crystal  space group  functional  result
K2PdS2  Immm  r2SCAN+rVV10  ρ 3.49 g/cm^3; cohesive energy per atom 3.57 eV atom⁻¹
tin fluoride SnF  No. 191  vdW-DF-cx  ρ 4.86 g/cm^3; DOS at EF 0.023 per eV per atom
Li7Sc7Al6  P4/mmm  PBEsol  ρ 2.26 g/cm^3; DOS at EF 0.44 per eV per atom
ThTeSeI2  No. 12  vdW-DF3-opt2  ρ 6.15 g/cm^3; E_hull (compound itself excluded from the hull) 78 meV per atom
lithium manganese iron oxide LiMn2FeO6  No. 146  r2SCAN+U  ρ 4.74 g/cm^3
thallium bismuth fluoride Tl2BiF5  No. 5  r²SCAN  ρ 7.75 g/cm^3; E_hull (compound itself excluded from the hull) 48 meV per atom; cohesive energy per atom 3.57 eV atom⁻¹
Ti2O3(CNO)2  Cm  r2SCAN+rVV10  ρ 2.64 g/cm^3; E_hull (compound itself excluded from the hull) 747 meV per atom; cohesive energy per atom 5.76 eV atom⁻¹
Pt-Ag compound PtAg  No. 123  r²SCAN  ρ 15.56 g/cm^3; cohesive energy per atom 4.26 eV atom⁻¹; DOS at EF 0.513 per eV per atom